Computed values

rMGGAC run on KOsOBr4, Ba substituting for K in a sheet, 1 in 4 finished: WF = 6.70 eV
r²SCAN run on (100) tetragonal U₂Ir₂Sn surface [No. 127], 11.4 Å film (remark: doubtful) finished: WF = 3.11 eV
GGA-PBEsol run on (100) tetragonal chromium phosphide surface [No. 109], 7.5 Å film (remark: doubtful) finished: WF = 4.79 eV
HSE run on (100) tetragonal BaGa₄ surface [No. 139], 13.6 Å film finished: WF = 3.51 eV
DFT-LDA run on (110) cubic PtPS surface [No. 198], 8.2 Å film finished: WF = 5.31 eV
HSE run on TiMo₂, (110) thin film, about 11 Å thick, with Ta for the outermost Ti finished: WF = 4.69 eV
r²SCAN run on (010) orthorhombic TiSiGe surface [No. 43], 4.3 Å film finished: WF = 4.21 eV
HISS run on In₂Te, (110) thin film, about 12 Å thick (remark: doubtful: this k-mesh is coarse for a metal) finished: WF = 4.57 eV
GGA-PBEsol run on (001) monoclinic CoPdNi surface [No. 12], 10.1 Å film finished: WF = 4.67 eV
LDA+U run on GdPdSb, (101̄0) thin film, about 8 Å thick, with Au for the outermost Pd finished: WF = 4.85 eV
HSE run on Sr₄ZnIn, (110) thin film, about 8 Å thick, with Ga for the outermost In finished: WF = 2.80 eV
DFT-LDA run on (110) tetragonal ordered Ba₀.₈Sr₀.₂Zn surface [No. 123], 11.2 Å film finished: WF = 1.53 eV
GGA-PBEsol run on (101̄1) rhombohedral Ni₂CuGe₄ surface [No. 166], 9.8 Å film finished: WF = 4.67 eV
GGA-PBEsol run on Fe2Co2Ge [R-3m], (0001) surface, 8.2 Å film finished: WF = 4.16 eV
GGA-PBEsol run on (110) monoclinic Ag₄Al₃ surface [No. 12], 8.3 Å film finished: WF = 4.29 eV
BLYP run on LaAu₂, (110) thin film, about 8 Å thick, with Ag for the outermost Au finished: WF = 2.69 eV